When the reaction O-H* + Ir(acac)3 → O-Ir(acac)2* + Hacac (first ligand exchange) on hydroxylated α-Al$_2$O$_3$(0001) with 15.3 bridging OH/nm² (in-plane supercell area 1.37 nm²) is calculated with r²SCAN+rVV10 (remark: not checked against measurements), the energy needed to release the adsorbed product into the gas phase is 1.63 eV.
We ran r²SCAN+rVV10 on the etch step *In + *PH2 + HCl(g) → *In-Cl + PH3(g) (HCl turning PH2 into PH3; once the site has reacted with 2 HCl) on bare InP(110) (1.47 nm² cell) (remark: not checked against measurements; a better way to the gas may need less; the reference surface relaxed to a lower form) and found that its energy of the desorbed gaseous product relative to its adsorbed state is 0.13 eV.
We ran RPBE//r²SCAN+rVV10 on the etch step *CoCl + *Cl → CoCl2(g) (the Co is an adatom, and takes Cl from the terrace) on Co(0001) with 7.1 Cl per nm² on its terrace (0.84 nm² cell) (remark: not checked against measurements; the open-shell product is less sure; the product is barely a minimum) and found that its energy of the desorbed gaseous product relative to its adsorbed state is 0.60 eV.
We ran RPBE//r²SCAN+rVV10 on the etch step *AlCl + *Cl → AlCl2(g) (the Al is an adatom, and takes Cl from the terrace) on Al(111) with 5.4 Cl/nm² on the terrace (1.10 nm² slab cell) (remark: not checked against measurements; the open-shell product is less sure) and found that its energy of the desorbed gaseous product relative to its adsorbed state is 1.39 eV.